DFT results

harmonic transition-state theory on optB88-vdW//rev-vdW-DF2 gives the reaction Ru(C2H5)Cp(CO)2* + O* → Ru(cyclo[CCHCHCHCH])(C2H5)(CO)2* + OH* on Ru(0001) precovered with 5.0 O per nm² (1.59 nm² cell) (remark: the same calculation in rev-vdW-DF2 missed its lab check on clean surfaces' barriers; may be too fast, as any rise to the separated fragments isn't counted) a log10 of the forward rate constant in s⁻¹ at 200 °C, per site at unit coverages of 2.9, a log10 of the forward rate constant in s⁻¹ at 300 °C, per site at unit coverages of 4.5 and a log10 of the forward rate constant in s⁻¹ at 400 °C, per site at unit coverages of 5.7. harmonic transition-state theory on RPBE//rev-vdW-DF2 predicts that the reaction AlH2(CH2CHCH2)* → AlH(CH2CHCH2)* + H* on Al-terminated NiAl(100) has a log₁₀ of the forward rate constant kf (s⁻¹) at 200 °C of 8.5, a log₁₀ of the forward rate constant kf (s⁻¹) at 300 °C of 9.4, a log₁₀ of the forward rate constant kf (s⁻¹) at 400 °C of 10.0, a log10 kb (s⁻¹ per site, unit coverages) at 300 °C of 9.3 and a log10 of the probability of reaction per surface impingement from the gas at 300 °C of 0.0. harmonic transition-state theory on RPBE//rev-vdW-DF2 predicts that BH3(ads) → BH2(ads) + H(ads) on acetylacetonate-covered Ir(111) (3.1 ligands/nm²) (1.61 nm² cell, acac: acetylacetonate) (remark: an adsorbed state may be short-lived; the layer has a lower arrangement that the search missed; the search may have missed a lower arrangement of the layer; no saddle was found on the path; further bonds break past the saddle) has a log₁₀ of the forward rate constant kf (s⁻¹) at 200 °C of 7.6, a log₁₀ of the forward rate constant kf (s⁻¹) at 300 °C of 8.7 and a log₁₀ of the forward rate constant kf (s⁻¹) at 400 °C of 9.5. harmonic transition-state theory on optB88-vdW//rev-vdW-DF2 predicts that the dissociation of adsorbed C2H4 into adsorbed CH2CH and H on Rh(100) (remark: the same calculation in rev-vdW-DF2 missed its lab check on barriers) has a log₁₀ of the forward rate constant kf (s⁻¹) at 200 °C of 8.5, a log₁₀ of the forward rate constant kf (s⁻¹) at 300 °C of 9.2, a log₁₀ of the forward rate constant kf (s⁻¹) at 400 °C of 9.7, a log10 kb (s⁻¹ per site, unit coverages) at 300 °C of 7.6 and a log10 of the probability of reaction per surface impingement from the gas at 300 °C of 0.0.